At the DFT (LDA) level, ordered Mg₀.₅Zn₀.₅SiAs₂ (space group I-4) shows a mean atomic volume of 22.2 Å³/atom.
According to DFT-PBEsol, TaSr₂RbO₅ (space group Immm) has a mean atomic volume of 15.8 Å³/atom.
At the PET-OMat-S (machine-learned potential) level, Ag₄ZrSc (space group P4/mmm) shows a mean atomic volume of 19.1 Å³/atom.
At the SevenNet-l3i5 (machine-learned potential) level, SnZn₃Mg₃O₈ (space group C2/m) shows a mean atomic volume of 11.0 Å³/atom.